DFT results

crystal; space group; method; net spin moment [μ_B/atom]
CeNiCu; Pnma; PBEsol; 0.00